## TiNaKF6 (F-43m)
GGA-PBE results
remark: without LO-TO splitting
maximum zone-center phonon frequency (no LO-TO splitting): 589 1/cm

## InCuAgRu (Pmmm)
LAK results
theoretical Eg: 0.00 eV

## CuO (P6_3/mmc)
PBEsol+D3(BJ) results
remark: doubtful
N(E) within ~0.4 eV of EF: 0.940 states/eV per atom

## MoV2TaSe6 (R3)
GGA-PBE results
remark: doubtful: the average over energy may be far from the value at the Fermi level itself, and can even change the other way
spin polarization near the Fermi level: 15.79 %

## Si2GeO6 (C2), +0.75% biaxial strain in the (001) plane
GGA-PBEsol results
electron effective mass m*: 0.53 m_0

## BiSbS3, freestanding sheet
GGA-PBEsol results
average nearest-neighbour interatomic distance: 2.722 angstrom
geometric thickness (center to center of the outermost atoms): 6.534 angstrom
lattice parameter a: 3.922 angstrom
mean first-shell distance at the S site: 2.797 angstrom

## Zr4CAs4 (I4/mmm), biaxially strained by +4.5% in the (001) plane, cell otherwise fixed
GGA-PBEsol results
strain energy: 63.09 meV atom⁻¹
average in-plane normal stress (+ tensile, − compressive): 8.058 GPa

## ZrSiO (P4/nmm)
revPBE results
N(E) within ~0.2 eV of EF: 0.202 states/eV per atom

## BiSbTe3, freestanding sheet, +0.8% in-plane biaxial strain
HSE06@PBE results
theoretical Eg: 1.15 eV

## Zn7MnGe4O16 (P-1)
PBE+U results
largest atomic spin magnetic moment: 4.630 μB

## AlInCu2O4 (Imm2), (100) plane strained biaxially by -1%
GGA-PBE results
remark: doubtful
reciprocal of the direction-averaged inverse hole effective mass: 3.141 m_0

## LuLaO3 (C2/m)
r²SCAN results
electron effective mass m*: 1.25 m_0

## Cu5Co3Ru2 (P-6m2), (10-10) plane strained biaxially by -1%
PET-OMat-S (machine-learned potential) results
V/N: 11.9 A^3/atom

## RuRhCo2 (Cmmm), +0.8% biaxial strain in the (001) plane
PET-OMat-S (machine-learned potential) results
V/N: 12.5 A^3/atom

## Sn2TiSe6, freestanding sheet, uniaxially strained by +3% along a shortest lattice vector
HSE results
electron affinity (EA): 5.53 eV

## Co8Mo3Ti (P-4m2)
PET-OMat-S (machine-learned potential) results
V/N: 12.0 A^3/atom

## AlNb2C MAX phase (P6_3/mmc), (11-20) plane strained biaxially by -0.8%
GGA-PBEsol results
lattice strain perpendicular to the (11-20) planes: 0.583 %

## Al2PSb (P3m1), uniaxially strained by -2% along [11-20]
GGA-PBEsol results
average transverse strain: 0.487 %

## PtHfS4 (P2/m), (001) plane strained biaxially by +0.8%
PBE+D3(BJ) results
longest S bond length in the first coordination shell: 2.545 angstrom
lattice strain perpendicular to the (001) planes: -0.373 %

## AlGa2In3P6 (Cm)
GGA-PBEsol results
electron effective mass m*: 0.11 m_0

## SnRuPb2O6 (P4/mmm)
SevenNet-l3i5 (machine-learned potential) results
softest optical mode frequency at q = 0 (negative if unstable): -98.85 1/cm

## defect chalcopyrite Ga2HgSe4, (001) plane strained biaxially by -1%
GGA-PBEsol results
electron effective mass m*: 0.10 m_0

## RbCs3Cl4 (Cmmm)
DFT-LDA results
theoretical lowest direct bandgap: 4.517 eV

## GaScN2 (Imma)
HSE results
remark: doubtful: it includes the strain energy of another functional's geometry
relative energy vs. P4/mmm ordering: -31.06 meV atom⁻¹